Simulation summary

crystal & case & theory & remark & result \\
\hline
amorphous InGaZnO_x (In/Ga/Zn molar ratio 2/1/1) & O atom (bonded to 4 In at 2.10 to 2.41 Å), defect-free, melt-quenched sample 5 & r²SCAN with semicore states & such values missed their lab check; a learned potential made the glass & nuclear quadrupole coupling constant C_Q of ¹⁷O 1.76 MHz \\
CH₂CHC(O)CHCCC* → CH₂CC(O)CHCCC* + H* on Ir(211) & - & r²SCAN+rVV10//rev-vdW-DF2 & not checked against measurements & energy of reaction with all species adsorbed separately 0.12 eV \\
methylated a-SiO₂ representing SiOCH, with surface densities of 2.8 nm⁻² for Si-CH₃ and 1.4 nm⁻² for OH & bis(ethylbenzene)molybdenum adsorbed, 10 Pa gas pressure, 1.45 nm² cell & transition-state theory on optB88-vdW//r²SCAN+rVV10 & not checked against measurements; one patch of a glass that a learned potential made; the slab may have a lower form & log10 θeq of the intact molecule at 250 °C, neglecting reactions -4.8 \\
transition structure for the gas-phase conversion of Si(CH₃)₃(OCH₃) and Si(CH₃)(OSiH₃)₃ into Si(CH₃)₄ and Si(OCH₃)(OSiH₃)₃ & singlet path; second reactant: a molecular model of a methyl; surface modeled: a low-k organosilicate & ωB97X-D3(BJ) & - & length of the breaking Si–O bond 1.97 Å; Mayer bond order of the breaking Si–O bond 0.51; length of the breaking Si–C bond 2.09 Å; Mayer bond order of the breaking Si–C bond 0.61; forming Si–C bond length 2.17 Å; Mayer bond order between the bond-forming Si and C atoms 0.55 \\